Computed values

| Compound | Symmetry | Functional | Remark | Result |
|---|---|---|---|---|
| Ta4AlP | P4/mcc | r2SCAN meta-GGA | - | Al quadrupolar coupling magnitude 4.92 MHz; highest NQR transition frequency for Al 1.48 MHz; zz component of the P electric-field-gradient tensor in its principal axis system 6.57 ×10²¹ V/m²; P quadrupolar asymmetry parameter ηQ 0.00 |
| Rb3Ag(SeO4)2 | P-3m1 | r2SCAN meta-GGA | - | O 2p orbital occupancy per atom 5.0; occupied O 2p band center relative to the valence band maximum -2.40 eV |
| Y2MgCu2 | Cmmm | r2SCAN meta-GGA | metallic, and in good metals electrons carry most of the heat | B/G ratio 3.03; longitudinal wave velocity 4.13 km s⁻¹; transverse sound velocity 1.98 km s⁻¹; average acoustic velocity 2.22 km s⁻¹; Debye temperature (ΘD) 237 K; minimum lattice thermal conductivity 0.57 W/mK |
| ordered Cs0.5K0.5NaSe | P4mm | r2SCAN+rVV10 | - | mean atoms-in-molecules (AIM) basin volume for Cs 40.0 Å^3; mean atoms-in-molecules (AIM) basin volume for K 25.3 Å^3; mean atoms-in-molecules (AIM) basin volume for Na 10.0 Å^3; mean atoms-in-molecules (AIM) basin volume for Se 50.0 Å^3 |